Calculated properties

formula & symmetry & case & theory & result \\
\hline
W$_{2}$TaS$_{5}$Se & - & atomically thin sheet & GGA-PBE & density of states within about 0.2 eV of the Fermi energy 0.329 states/eV per atom \\
SnPbZn$_{2}$ & Pm & - & GGA-PBE & density of states within about 0.2 eV of the Fermi energy 0.399 states/eV per atom; average Fermi velocity 11.19 10⁵ m/s \\
Pd$_{2}$Si & P6$_{3}$/mmc & at a pressure of 10 GPa & GGA-PBE & density of states within about 0.2 eV of the Fermi energy 0.443 states/eV per atom \\
H$_{2}$PtO$_{2}$ & P$\bar{3}$m1 & - & DFT-LDA & density of states within about 0.2 eV of the Fermi energy 0.346 states/eV per atom \\